Computed values

detailed balance with unit sticking on RPBE//rev-vdW-DF2 run on Al(C2H5)Br2 on the Al-terminated (110) surface of D0₂₃ ZrAl3 (remark: the same calculation in rev-vdW-DF2 missed its lab check on binding energies) finished: log10 k_des (s⁻¹) at 200 °C = 6.8, log10 k_des (s⁻¹) at 300 °C = 8.6, log10 k_des (s⁻¹) at 400 °C = 9.9
ωB97M-V/SMD//B3LYP-D4 with no outer waters run on [Bi(C6H4O7)(H2O)3]⁻ dissolved in water, distorted pentagonal pyramidal, singlet, ligand bound by 1 alcohol O and 2 carboxyl O; ligand, in any protonation state: citrate finished: WBI(Bi–O_alcohol) = 0.64, lowest bismuth–carboxyl oxygen Wiberg bond order = 0.32, largest Wiberg index of the Bi–O bonds to carboxyl donor atoms = 0.39, minimum Bi–water Wiberg bond order = 0.16, greatest Bi–O_w Wiberg index among the water ligands = 0.23
r2SCAN run on amorphous In-Ga-Zn-O (In:Ga:Zn = 1:1:4), O atom (bonded to 1 In and 3 Zn; 3.51 Å from the defect) at an O vacancy (charge +2; the missing O was bonded to 4 Zn; nearest metals Zn at 1.9 Å, Zn at 2.0 Å, Zn at 2.2 Å, Zn at 2.5 Å and Zn at 3.4 Å) (remark: not checked against measurements; a learned potential made the glass; includes a lasting rearrangement of the glass; without the cell's charged background, about 0.2 eV higher per unit of positive charge; with the core hole its sign may differ) finished: O 1s binding energy shift without final-state effects, relative to the O average in the defect-free film = 0.20 eV, initial-state chemical shift of the O 1s XPS binding energy from the same atom's defect-free value = 0.28 eV
binary-encounter-Bethe (BEB) theory on Hartree-Fock orbitals with an ωB97M-V threshold run on gaseous ZnMe(OMe), name: methoxo(methyl)zinc (remark: not checked against measurements) finished: total electron-impact ionization cross section at 10 eV = 0.0540 Å²
r2SCAN run on clean TiN(100) after replacing N with 2 O at 5.6 nm⁻², recoil ejection of TiO from the surface, Ti at z_top − 1.77 Å (z_top = highest atom), TiO kicked as one unit along the outward normal with its shared ligands, bonded to the surface via 3 Ti-N, 2 Ti-O and 1 O-Ti, A = 0.71 nm², T = 0 K (remark: not checked against measurements) finished: energy cost of removing a neutral TiO group with both fragment and surface held rigid = 9.21 eV
PBEsol run on β-Si3N4(0001) with 6.0 NH2 and 6.0 NH per nm², band of the Si-Cl stretch of Cl bonded to Si (one mode per cell) at the reacting site after the step N-H* + SiMe3Cl → N-SiMe2Cl* + CH4, 1.5 nm² cell (remark: the product may have lower forms) finished: average interatomic distance in the bonds that stretch = 2.113 angstrom
rev-vdW-DF2 run on chd adsorbed on Ru(0001) precovered with 1.3 hfac per nm², 1.59 nm² cell, chd: 1,3-cyclohexadiene, hfac: hexafluoroacetylacetonate finished: minimum adsorbate–surface C–Ru distance = 2.18 angstrom, minimum adsorbate–surface H–Ru distance = 1.87 angstrom, max. C-C bond length (adsorbate) = 1.53 angstrom, d_C–H of the adsorbed species = 1.16 angstrom
optB88-vdW on rev-vdW-DF2 geometries run on clean (101) facet of anatase-phase TiO2, ordered monolayer of the phosphonic acid C11H23O3P (R-PO(OH)2 → RPO3H* + H*, R = undec-10-enyl, H* on a surface anion), packing density 2.58 molecules/nm², 1 per supercell (remark: not checked against measurements) finished: reaction energy per molecule relative to the uncoated surface and gas-phase molecules (negative = favorable) = -3.51 eV
HSE06 run on nitrogen vacancy with an added fluorine atom near the interface of Al2O3 deposited on GaN(0001), 0.9 Å deep in GaN, interface 2, N-face (000-1) GaN/Al2O3 (remark: one site in one model; not checked against measurements) finished: F trapping energy relative to the F interstitial 5.1 Å into GaN (positive = bound), E_F at the gap center of GaN = 5.08 eV, E_bind(F) w.r.t. F_i 5.1 Å into GaN, positive if bound, E_F at CBM(GaN) = 2.84 eV
r2SCAN run on O vacancy decorated with SH near the interface of amorphous HfO2 on amorphous In2O3, 0.6 Å into the a-In2O3 from interface 1 (remark: one site in one model; the glass itself may hold the carrier; the passivant doesn't stay bonded at the defect; includes a wider rearrangement of the stack; its depth differs with its charge; the same calculation in HSE06 missed its lab check) finished: Fermi level above the amorphous In2O3 VBM at which charge states +5 and +3 have equal formation energy = 0.50 eV
LAK ΔSCF on r2SCAN geometries run on amorphous ternary oxide containing indium and gallium in a mole ratio of 2 to 1, Ga atom (with a share of the trapped electrons; neighbours O at 1.90, 1.97 and 2.02 Å; nearest metal In at 3.17 Å; 1.74 Å from the defect) at an O vacancy (charge 0; the missing O was bonded to 1 In and 2 Ga; nearest metals Ga at 1.7 Å, Ga at 2.0 Å, In at 2.4 Å, In at 2.9 Å and Ga at 3.7 Å) (remark: not checked against measurements; a learned potential made the glass; it may ionize in a larger cell) finished: Ga 2p core-level binding energy shift relative to the Ga average in the defect-free film = -0.89 eV
optB88-vdW//rev-vdW-DF2 run on OH adsorbed on the Ir(111) surface with 1.2 preadsorbed EtCp ligands per nm², surface cell area 1.61 nm² (remark: the same calculation in rev-vdW-DF2 missed its lab check on clean surfaces; the clean surface's cell may differ in width) finished: adsorption energy penalty vs. the clean surface (positive = weaker binding) = -0.10 eV
rev-vdW-DF2//r2SCAN+rVV10 run on hydroxylated (0001) surface of hexagonal La2O3 with 10.0 OH groups per nm², reaction O-La(iPrCp)2* + H2O → O-La(iPrCp)(OH)* + iPrCpH (co-reactant's ligand exchange; following O-H* + La(iPrCp)3 → O-La(iPrCp)2* + iPrCpH; the grafted La is bonded to one O and two OH of the surface), 1.20 nm² surface cell (remark: r2SCAN+rVV10 missed its lab check on barriers; the barrier may be largely the molecule's release from another site; the path ends above the lowest product, and the step's own rise may be far lower) finished: effective energy barrier including the desorption step (largest climb from any state to any later state) = 1.46 eV
r2SCAN run on sphalerite (zinc sulfide), Sn at the Zn position (Sn_Zn), defect charge of +2 (remark: such values missed their lab check, which had only other elements) finished: average change in sulfur 2p binding energy from its perfect-crystal value for 4 atoms 2.4 Å from the defect center (initial-state approximation) = 1.61 eV, average change in zinc 2p binding energy from its perfect-crystal value for 11 atoms 3.9 Å from the defect center (initial-state approximation) = 0.87 eV
PBEsol ΔSCF on r2SCAN+rVV10 geometries run on hydroxylated wurtzite ZnO(0001), with 5.6 bridging OH per nm², Cl atom (bonded to Zn of the surface) of reacted AlCl3 (split into AlCl2 (on O and Zn) and Cl (on Zn)), coverage 0.92 per nm² (remark: not checked against measurements; the slab has an unscreened polarization field; other products may be lower) finished: E_B(Cl 2p3/2) − E_B(Cl 2p3/2, Cl bonded to Al in AlCl3 gas) = -4.85 eV
r2SCAN ΔSCF run on amorphous ternary oxide containing indium and gallium in a mole ratio of 1 to 1, In atom (neighbours O at 2.08, 2.15, 2.16, 2.22 and 2.44 Å; H at 1.82 Å; nearest metal Ga at 3.03 Å; 1.82 Å from the defect) at an O vacancy holding one H (charge -1; as H on metal; the missing O was bonded to 3 In and 1 Ga; nearest metals In at 1.6 Å, Ga at 1.7 Å, In at 2.4 Å, In at 2.4 Å and Ga at 3.6 Å) (remark: not checked against measurements; a learned potential made the glass; metals trap two of the electrons, and in HSE06 such forms are almost never as stable as charge +1; without the cell's charged background, about 0.2 eV higher per unit of positive charge) finished: In 3d core-level binding energy shift relative to the In average in the defect-free film = -0.01 eV